Simulation summary

Formula & Symmetry & Functional & Result \\
\hline
Bi4Pd4Ba3 & Pmmm, No. 47 & r2SCAN+rVV10 & avg. Bader charge (Ba) 1.30 e; avg. Bader charge (Pd) -0.61 e; avg. Bader charge (Bi) -0.36 e \\
In4IrLa & Cmcm, No. 63 & r²SCAN & C44 28.2 GPa; C55 57.4 GPa; C66 32.9 GPa \\
SnPd6La & P4/mmm, No. 123 & r²SCAN & E_f -0.64 eV/atom \\
NdP & Fm-3m & r²SCAN & ratio of bulk modulus to shear modulus 1.46; longitudinal elastic wave velocity (v_l) 5.28 km/s; transverse acoustic velocity 3.16 km/s; mean acoustic wave velocity 3.50 km/s; θ_Debye 353 K; κ_L,min 0.74 W/(m K) \\
C3H7N3O5 & C2/c, No. 15 & r2SCAN+rVV10 & energy above the convex hull 24 meV atom⁻¹; cohesive energy 4.61 eV/atom; ρ_calc 1.81 g/cm3 \\
MoTaB & Cmcm, No. 63 & r²SCAN & first-neighbor distance r(B–B) 1.89 angstrom; shortest Ta–B distance 2.39 angstrom; shortest Mo–B distance 2.48 angstrom \\
BiK3Br6 & P21/c, No. 14 & r2SCAN+rVV10 & energy above the convex hull 17 meV atom⁻¹; cohesive energy 2.96 eV/atom; ρ_calc 3.80 g/cm3; E_form (SOC) -1.497 eV/atom \\
NaRuO5As & C2/c, No. 15 & r²SCAN & calculated E_g 0.65 eV \\
Cd2CaSb2 & P-3m1, No. 164 & r2SCAN+rVV10 & calculated minimum direct energy gap 0.63 eV; calculated band gap with SOC 0.34 eV \\
HfZrCo & Fmmm & r²SCAN & Bader volume averaged over Hf sites 18.2 Å^3; Bader volume averaged over Zr sites 17.2 Å^3; Bader volume averaged over Co sites 19.4 Å^3 \\
AmCuSe2 & P3m1, No. 156 & r²SCAN & Bader volume averaged over Cu sites 15.2 Å^3; Bader volume averaged over Am sites 20.9 Å^3; Bader volume averaged over Se sites 29.9 Å^3 \\
In3Ni2La2 & C2/m, No. 12 & r²SCAN & number of electrons in occupied 5d states per La atom 2.3; E_F-referenced center of mass of the occupied La 5d partial DOS -1.98 eV; number of electrons in occupied 4f states per La atom 0.2; E_F-referenced center of mass of the occupied La 4f partial DOS -1.34 eV; number of electrons in occupied 3d states per Ni atom 8.9; E_F-referenced center of mass of the occupied Ni 3d partial DOS -1.67 eV \\
C7H14ClNO2 & P21/m, No. 11 & r2SCAN with spin–orbit coupling & SOC-induced valence-band spin splitting 0.00 meV; k-linear spin-splitting coefficient of the valence band 0.00 eV Å; conduction-band spin splitting 0.00 meV; linear spin-splitting coefficient of the conduction band 0.00 eV Å \\
C16H13BrN2O5Pd & P-1, No. 2 & r2SCAN+rVV10 & atomic volume 10.3 Å^3/atom \\
Sc6Al2C & Fm-3m & r²SCAN & wavelength of the reflectance dip 470 nm; reflectance at the local minimum of the reflection spectrum 43 % \\
Au3Pd2Mg4 & C2/m, No. 12 & r²SCAN & E_f -0.61 eV/atom \\